Y(SO4)(OH) (yttrium hydroxysulfate) (space group No. 14) by r2SCAN meta-GGA => calculated VBM–CBM gap 6.27 eV
CuAuS4 (space group No. 11) by HSE06 hybrid DFT => calculated VBM–CBM gap 1.19 eV
Mg2MnRuAs2 (space group Ibam) by HSE06 hybrid DFT => calculated VBM–CBM gap 0.00 eV
KGaAsH (space group P3m1) by HSE06 hybrid DFT => calculated VBM–CBM gap 1.89 eV
CeTcH4 (space group No. 40) by HSE06 hybrid DFT => calculated VBM–CBM gap 1.77 eV
Tl(IO3)3 (thallium(III) iodate) (space group No. 148) by HSE06 hybrid DFT => calculated VBM–CBM gap 3.57 eV
Ba2ZnSbP (space group No. 11) by HSE06 hybrid DFT => calculated VBM–CBM gap 0.95 eV
beta-zirconium diiodide by HSE06 hybrid DFT => calculated VBM–CBM gap 0.67 eV; vs experimental value: band gap 0.1 eV (β (WTe2 type), approximate, electrical)